Computed values

With RPBE, we obtain for a lone cobalt adatom on a pseudomorphic Pd monolayer film on Cu(100) (remark: the same calculation in r2SCAN+rVV10 missed its lab check on metal adatoms; the adatom is partly embedded, or the surface buckles under it; the added element's arrangement is assumed) an adsorption energy from the free atom (negative if bound) of -3.178 eV.